| compound | symmetry | functional | result | experimental value |
|---|---|---|---|---|
| Sr<sub>3</sub>InN | Pm-3m | DFT (r2SCAN) | atomic volume 29.5 Å³/atom | - |
| LiMgPt<sub>2</sub> | Fm-3m | DFT (PBEsol) | formation energy per atom -0.64 eV/atom | - |
| HgI2 | Cmc21 | HSE06+D3 | theoretical minimum direct band gap 2.84 eV; ρ 6.72 g/cc; energy relative to the most stable decomposition products 14 meV/atom | density = 6.09 g/cm³ (β, orthorhombic); HgI2 (red tetragonal, P42/nmc): band gap = 2.1 eV (300 K) |
| Pd<sub>3</sub>Te<sub>2</sub> | R32 | r2SCAN+rVV10 | theoretical band-gap energy 0.00 eV | - |
| BaRh<sub>4</sub>Sn<sub>6</sub> | P-6m2 | r2SCAN, for the best-conducting or the mean polarisation | lowest plasmon energy for the electric field along the most conductive direction or averaged over directions 13.31 eV | - |
| Cs<sub>2</sub>NbBr<sub>6</sub> | Fm-3m | r2SCAN+rVV10 | formation energy per atom -1.59 eV/atom | - |
| VFeP | F-43m | DFT (r2SCAN) | net magnetic moment μ 0.00 μB/atom | - |
| NaPdTl<sub>2</sub> | P4/mmm | DFT (r2SCAN) | atomic volume 23.0 Å³/atom | - |